Simulation summary

CoNiCu [#156]; hybrid DFT (HSE06); theoretical band-gap energy 0.00 eV